Simulation summary

With r2SCAN with HSE06 band edges, we obtain for a F_O center in monoclinic LiGaW2O8 (P2/c) (at (x, y, z) = (0.37, 0.38, 0.43), Wyckoff 4g) a zero phonon line (hole capture at charge 0) of 3.69 eV, a relaxation energy (hole capture at charge 0) of 0.87 eV, a mean phonon energy (hole capture at charge 0) of 84 meV, a lower bound on the Huang Rhys factor (hole capture at charge 0) of 10.4, a classical barrier to nonradiative capture (hole capture at charge 0) of 2.28 eV and an emission peak if radiative (hole capture at charge 0) of 2.82 eV.
With r2SCAN, we obtain for cubic LuNi4Cd (100) (F-43m) (a half-occupied layer of Cd termination above 2 Ni) a work function of 4.38 eV.
With r2SCAN, we obtain for a neutral N vacancy in ZrTiN2 (P4/mmm) (site 1b at 0 0 0.5, N-rich) a defect formation energy of 2.98 eV.
Calculations on orthorhombic Sr2CuO3 (101) (Immm) (Sr termination above O) with r2SCAN (remark: The ionisation energy lies outside the usual range, so it may be wrong) yield a surface energy of 1.28 J/m².